Crystal & Symmetry & Case & Method & Remark & Result & expt. \\
\hline
Al3RhRu2 & P-3m1, No. 164 & - & rVV10 & doubtful & density of states within about 0.4 eV of the Fermi energy 0.521 states/eV per atom & - \\
monoclinic ZrO2 & - & (001) surface plane, 5.2 Å film & PET-OMAD-S (machine-learned potential) & - & γ_surf 1.32 J m⁻² & ZrO2 (monoclinic, P21/c): mean surface energy 1.9 J/m² (surface enthalpy, derived from experimental data) \\
L10 NiFe & P4/mmm & (110) surface, 10.5 Å film & WC & - & total magnetic moment per atom 1.67 μ_B/atom & - \\
Mg4TeSSe2 & I-42m, No. 121 & - & HSE & - & computed energy band gap 3.39 eV & - \\